Compound, Space group, Case, Theory, Result
YScAlN3, Imm2, -, DFT (PBEsol), maximum distance from Y to its first-shell neighbors 2.361 Å
LuYZrTa, Pmm2, -, r2SCAN meta-GGA, maximum distance from Y to its first-shell neighbors 3.460 Å
YNbO₄, P2₁/c, under biaxial strain of -1.2% in the (001) plane, r2SCAN meta-GGA, maximum distance from Y to its first-shell neighbors 2.337 Å; lattice strain Δd/d0 of the (001) planes 0.976 %
YScInN₃, Imm2, under biaxial strain of -1.6% in the (001) plane, DFT (PBEsol), maximum distance from Y to its first-shell neighbors 2.364 Å; lattice strain Δd/d0 of the (001) planes 1.036 %
NaY2CuS4, Cmcm, +1.5% uniaxial strain along [001], DFT (PBEsol), maximum distance from Y to its first-shell neighbors 2.766 Å; ⟨ε⊥⟩ -0.436 %
YScGa4N6, Cm, -2.4% biaxial strain in the (001) plane, DFT (PBE), maximum distance from Y to its first-shell neighbors 2.330 Å; lattice strain Δd/d0 of the (001) planes 2.270 %
La₃YO₆, Cm, under biaxial strain of -1% in the (001) plane, DFT (PBEsol), maximum distance from Y to its first-shell neighbors 2.704 Å; lattice strain Δd/d0 of the (001) planes 0.541 %
YInN₂, C2/m, -1% uniaxial deformation along [100], DFT (PBEsol), maximum distance from Y to its first-shell neighbors 2.468 Å; ⟨ε⊥⟩ 0.244 %
YSc₂N₃, Immm, -, DFT (PBE), maximum distance from Y to its first-shell neighbors 2.388 Å
YSc6N7, C2/m, -1% biaxial strain in the (010) plane, DFT (PBEsol), maximum distance from Y to its first-shell neighbors 2.327 Å; lattice strain Δd/d0 of the (010) planes 0.495 %
YSc₅N₆, Pmmm, under biaxial strain of -0.8% in the (001) plane, r2SCAN meta-GGA, maximum distance from Y to its first-shell neighbors 2.365 Å; lattice strain Δd/d0 of the (001) planes 0.383 %